First-principles data

Formula, Symmetry, System, Functional, Remark, Seebeck coefficient α for a doping density of 1e+18/cm³ at 600 K [uV/K], Seebeck coefficient α for a doping density of 1e+19/cm³ at 600 K [uV/K], Seebeck coefficient α for a doping density of 1e+20/cm³ at 600 K [uV/K], Seebeck coefficient α for a doping density of 1e+21/cm³ at 600 K [uV/K]
AlNb3(PO4)6, R3, electrons, r²SCAN with spin–orbit coupling, "The electrons are so heavy that they may hop rather than move in bands, which the calculation assumes", -770, -572, -374, -176